Computed values

Crystal; Space group; Case; Method; Remark; 0 K emission peak width (FWHM) for capture of a CBM electron by the +5 charge state [eV]
ordered Hf0.5Zr0.5O2; Pc; C dopant on an O site (C_O), at an O site coordinated by 2 Hf and 2 Zr (mean distance 2.19 Å), magnetic moment 1 μB in charge state +5 and 0 μB in charge state +4; DFT-HSE06; "it has rearranged away from the named sites; one charge is never the lowest (negative U); an unsure charge correction; a lower structure may be missing; such values missed their lab check"; 0.64